Calculated properties

PBEsol gives orthorhombic Co2CuNiPt2 (space group Pmm2) (1 + 1 superlattice) an average distance between Cu and its 12 nearest neighbours of 2.598 Å.